Compound & Symmetry & Functional & Calculated GLLB-SC direct–fundamental gap difference [eV] \\
\hline
petedunnite (CaZnSi2O6) & C2/c & GLLB-SC & 0.07 \\
YAs$_{3}$Te$_{6}$ & P2$_{1}$/m, No. 11 & GLLB-SC & 0.10 \\